{"formula": "reaction Ru(Me-amd)2(CO)2* → Ru(Me-amd)(CO)2* + Me-amd* on Ru(10-15) precovered with 5.9 Si per nm²", "case": "1.69 nm² cell, Me-amd: N,N'-dimethylacetamidinate", "xc": "rev-vdW-DF2", "breaking Ru-N bond distance at the TS [Å]": 2.85, "magnitude of the TS imaginary frequency with the slab atoms held fixed [1/cm]": 88, "net charge on the adsorbate at the saddle point (Bader partitioning) [e]": -0.87}